DFT results

the reaction Zr(N(CH3)2)4* → Zr(N(CH3)2)3* + N(CH3)2* on Si-terminated ZrSi2(021) (axes c < a < b) was studied in r²SCAN+rVV10//rev-vdW-DF2 (remark: the same calculation in rev-vdW-DF2 missed its lab check), where its activation barrier relative to the adsorbed reactant equals 0.35 eV and its E$_{TS}$ relative to the gas-phase reactant equals -2.22 eV.